{"formula": "In3PSb2", "sg": "I4/mmm, #139", "case": "uniaxially strained by +1.6% along [100]", "xc": "SevenNet-0 (machine-learned potential)", "energy relative to the unstrained cell [meV/atom]": 0.669, "uniaxial stress, positive in tension [GPa]": 0.509}
{"formula": "YLuO3", "sg": "R3c", "case": "+1.5% uniaxial strain along [11-20], other dimensions held", "xc": "PBE", "remark": "doubtful: it includes the strain energy of another functional's geometry", "energy relative to the unstrained cell [meV/atom]": -2.028}
{"formula": "BaSrTi2O6", "sg": "P4/mmm", "case": "+3% uniaxial strain along [001]", "xc": "rigid-ion Morse (force field)", "energy relative to the unstrained cell [meV/atom]": 4.676, "uniaxial stress, positive in tension [GPa]": 3.922}
{"formula": "GeBi2Te4", "case": "2D sheet, isotropic in-plane strain of +1%", "xc": "PBEsol", "energy relative to the unstrained cell [meV/atom]": 1.250, "mean in-plane stress, positive in tension [N/m]": 1.049}
{"formula": "GaAlP2", "sg": "Pmc21", "case": "-1.2% uniaxial strain along [001]", "xc": "GFN1-xTB (tight binding)", "energy relative to the unstrained cell [meV/atom]": 1.325, "uniaxial stress, positive in tension [GPa]": -1.616}
{"formula": "Ir2PtNiSi4", "sg": "Pm, #6", "case": "under biaxial strain of -3% in the (100) plane, other dimensions fixed", "xc": "SevenNet-0 (machine-learned potential)", "energy relative to the unstrained cell [meV/atom]": 30.31, "mean in-plane stress, positive in tension [GPa]": -12.16}
{"formula": "Ba2TiSnO6", "sg": "P4/mmm", "case": "-0.5% biaxial strain in the (001) plane", "xc": "PBE", "energy relative to the unstrained cell [meV/atom]": 0.733, "mean in-plane stress, positive in tension [GPa]": -1.470}
{"formula": "LiCu3Al4O8", "sg": "C2, #5", "case": "biaxially strained by -0.5% in the (010) plane", "xc": "rigid-ion Morse (force field)", "energy relative to the unstrained cell [meV/atom]": 0.414, "mean in-plane stress, positive in tension [GPa]": -1.372}